YSc8 [I4/mmm, #139], (110) facet, 13.8 Å thick film by MS1 -> electron work function 2.83 eV